Computed values

Compound & Space group & Case & Method & Remark & Result \\
\hline
Ag5CuSn2 & Pmm2 & +1% uniaxial strain along [010] & PBEsol+D3 & - & DOS within ~0.2 eV of EF 0.277 states/eV per atom \\
NbWS2Se2 & P3m1 & (0001) plane strained biaxially by -2.4% & DFT-LDA & - & DOS within ~0.2 eV of EF 0.468 states/eV per atom \\
CuAl & Pm-3m & - & DFT (PBEsol) & - & DOS within ~0.2 eV of EF 0.322 states/eV per atom; second-order elastic constant C11 121.3 GPa; second-order elastic constant C12 132.0 GPa; second-order elastic constant C44 52.57 GPa \\
CoAg2Al & P3m1 & at 10 GPa & DFT-LDA & - & DOS within ~0.2 eV of EF 0.605 states/eV per atom; average Fermi velocity 4.092 10⁵ m/s; spin polarization P close to the Fermi level -33.24 %; largest local spin magnetic moment μ_spin 0.965 μB \\
FeNiP2Br2 & Pm & (001) plane strained biaxially by -3.6% & DFT-LDA & - & DOS within ~0.2 eV of EF 0.594 states/eV per atom \\
TaTi3Si4 & Pmmm & - & DFT (PBEsol) & - & DOS within ~0.2 eV of EF 0.599 states/eV per atom \\
antifluorite Cu2Te & - & at 6 GPa & DFT-LDA & doubtful & DOS within ~0.2 eV of EF 0.055 states/eV per atom \\
Au3Cu3Sn2 & Amm2 & [010], [100] shear strain component = +4.5% & DFT (PBEsol) & - & DOS within ~0.2 eV of EF 0.275 states/eV per atom; strain energy Es 3.661 meV per atom; σ_shear 1.414 GPa \\
Ba2TiPbO6 & P4/mmm & - & revPBE & doubtful & DOS within ~0.2 eV of EF 0.032 states/eV per atom \\
FeBr2 & - & sheet & DFT (PBEsol) & - & DOS within ~0.2 eV of EF 0.851 states/eV per atom; spin polarization P close to the Fermi level -100 %; largest local spin magnetic moment μ_spin 3.450 μB \\
AuTe2I & Pmma & +3% shear strain between [010] and [100] & r²SCAN+rVV10 & doubtful & DOS within ~0.2 eV of EF 0.102 states/eV per atom \\
GaAlBi2 & P3m1 & -2.4% [0001] uniaxial strain & DFT-LDA & doubtful: the k-mesh, or the interpolation on it, may be too coarse & DOS within ~0.2 eV of EF 0.050 states/eV per atom \\
Ba2AgAuP2 & P-6m2 & - & DFT (PBE) & doubtful & DOS within ~0.2 eV of EF 0.067 states/eV per atom \\
ZrW3Si4 & Pmm2 & +0.5% [010] uniaxial strain & DFT (PBEsol) & - & DOS within ~0.2 eV of EF 0.436 states/eV per atom; strain energy Es 0.187 meV per atom; uniaxial stress σ (positive in tension) 0.681 GPa \\
Ta2Nb2TiC5 & Cm & (010) plane strained biaxially by -2.4% & DFT-LDA & - & DOS within ~0.2 eV of EF 0.313 states/eV per atom \\
Pt5TlPb & P4/mmm & - & DFT (PBEsol) & - & DOS within ~0.2 eV of EF 0.459 states/eV per atom \\
BVCGe & R3m & - & r²SCAN+rVV10 & - & DOS within ~0.2 eV of EF 0.548 states/eV per atom; average Fermi velocity 2.575 10⁵ m/s \\
AuGa3 & Amm2 & - & DFT (PBEsol) & - & DOS within ~0.2 eV of EF 0.354 states/eV per atom; average Fermi velocity 10.51 10⁵ m/s \\
HfMoN2 & P-6m2 & [11-20], [1-100] shear strain component = +4.5% & DFT (PBE) & - & DOS within ~0.2 eV of EF 0.429 states/eV per atom; average Fermi velocity 4.808 10⁵ m/s \\
Ta2W3CN4 & P3m1 & - & DFT (PBE) & - & DOS within ~0.2 eV of EF 0.417 states/eV per atom \\
Ir6Pt & R-3m & - & DFT (PBE) & - & DOS within ~0.2 eV of EF 1.091 states/eV per atom \\
PtPb & P6_3/mmc & at the lattice parameters of PtSn & DFT (PBE) & - & DOS within ~0.2 eV of EF 0.464 states/eV per atom; average Fermi velocity 8.206 10⁵ m/s \\
HfTaSe2Te2 & - & 2D sheet & DFT (PBE) & - & DOS within ~0.2 eV of EF 0.469 states/eV per atom \\
TiZrCN & P4/mmm & +3% uniaxial strain along [100], other dimensions held & DFT (r2SCAN) & - & DOS within ~0.2 eV of EF 0.327 states/eV per atom; average Fermi velocity 6.253 10⁵ m/s; strain energy Es 13.76 meV per atom; uniaxial stress σ (positive in tension) 12.85 GPa \\